Formula  Case  Theory  Remark  Result
α-cristobalite SiO2(101) with 4.9 single silanols per nm²  reaction O-HfBr3* + H2O + H2O → O-HfBr2(OH)* + HBr + H2O (co-reactant's ligand exchange; following O-H* + HfBr4 → O-HfBr3* + HBr; the grafted Hf is bonded to one O and one OH of the surface), 1.63 nm² cell  r2SCAN+rVV10  the saddle covers only part of the step  QTAIM (Bader) charge of the reacting Hf atom at the transition state 2.56 e; QTAIM (Bader) charge of the reacting Br atom at the transition state -0.69 e
pristine Ru(0001)  reaction HfCl4 → HfCl3* + Cl* at a full inhibitor layer of butanethiol (bound by BuSH → C4H9S* + ½ H2; 5.7 per nm²), slab cell with a surface area of 1.57 nm²  r2SCAN+rVV10  the inhibitors move aside, over an unknown barrier  partial charge of the reacting Hf atom at the transition state from Bader analysis 2.09 e; partial charge of the reacting Cl atom at the transition state from Bader analysis -0.59 e
pristine W(110)  reaction HfCl4 → HfCl3* + Cl* at a full inhibitor layer of 1-hexyne (bound by BuCCH → C6H9* + ½ H2; 5.4 per nm²), slab cell with a surface area of 1.48 nm²  r2SCAN+rVV10  the inhibitors move aside, over an unknown barrier  partial charge of the reacting Hf atom at the transition state from Bader analysis 2.17 e; partial charge of the reacting Cl atom at the transition state from Bader analysis -0.66 e
amorphous HfO2 with 6.7 OH per nm²  reaction OH* + toluidine → C7H8N* + H2O (toluidine = p-toluidine), 1.19 nm² cell  r2SCAN+rVV10  one patch of a glass that a learned potential made  partial charge of the reacting Hf atom at the transition state from Bader analysis 2.72 e; partial charge of the reacting O atom at the transition state from Bader analysis -1.26 e; partial charge of the reacting N atom at the transition state from Bader analysis -1.33 e; partial charge of the reacting H atom at the transition state from Bader analysis 0.59 e
bare TiSi₂ (C54) (001)  reaction Hf(OiPr)4 → Hf(OiPr)3* + OiPr* (with further changes of bonds; Hf(OiPr)4 = tetraisopropoxohafnium), slab cell with a surface area of 1.57 nm²  r2SCAN+rVV10  other bonds change too; the slab has a lower form  partial charge of the reacting Hf atom at the transition state from Bader analysis 2.13 e; partial charge of the reacting O atom at the transition state from Bader analysis -1.21 e
pristine Cu(111)  reaction HfCp(NMe2)3 → Hf(C5H5)(NMe2)2* + NMe2* (HfCp(NMe2)3 = (cyclopentadienyl)tris(dimethylamido)hafnium) at a full inhibitor layer of 3-hexyne (bound by hexyne → C6H9* + ½ H2; 2.7 per nm²), less one molecule per cell,, slab cell with a surface area of 1.48 nm²  r2SCAN+rVV10  an unconfirmed saddle; the inhibitors move aside, over an unknown barrier  partial charge of the reacting Hf atom at the transition state from Bader analysis 2.23 e; partial charge of the reacting N atom at the transition state from Bader analysis -1.12 e
bare Pt(111)  reaction Hf(OtBu)4 → Hf(OtBu)3* + OtBu* (Hf(OtBu)4 = tetrakis(tert-butoxo)hafnium), 1.67 nm² cell  r2SCAN+rVV10  its electronic state is in doubt; the saddle may be that of another motion  partial charge of the reacting Hf atom at the transition state from Bader analysis 2.49 e; partial charge of the reacting O atom at the transition state from Bader analysis -0.96 e
amorphous Si₃N₄ film surface with NH₂ and NH site densities of 4.3 and 4.3 nm⁻², respectively  reaction N-H* + Hf(NMe2)4 → N-Hf(NMe2)3* + HNMe2 (Hf(NMe2)4 = tetrakis(dimethylamido)hafnium) at a full inhibitor layer of hexafluoroacetylacetone (enol) (bound by Hhfac + NH2* → C5HO2F6* + NH3; 1.7 per nm²), slab cell with a surface area of 1.16 nm²  r2SCAN+rVV10  one patch of a glass that a learned potential made; the slab has a lower form  partial charge of the reacting Hf atom at the transition state from Bader analysis 2.44 e
bare Mo(110)  reaction Hf(MeCp)2Me(OMe) → Hf(MeCp)2(OMe)* + Me* (Hf(MeCp)2Me(OMe) = methoxo(methyl)bis(methylcyclopentadienyl)hafnium), 1.12 nm² cell  r2SCAN+rVV10  -  partial charge of the reacting Hf atom at the transition state from Bader analysis 2.07 e; partial charge of the reacting C atom at the transition state from Bader analysis -0.64 e
clean TiN(100)  reaction Hf(NEtMe)4 → Hf(NEtMe)3* + NEtMe* (Hf(NEtMe)4 = tetrakis(ethylmethylamido)hafnium), slab cell with a surface area of 1.16 nm²  r2SCAN+rVV10  crowded by its periodic images  partial charge of the reacting Hf atom at the transition state from Bader analysis 2.26 e; partial charge of the reacting N atom at the transition state from Bader analysis -1.19 e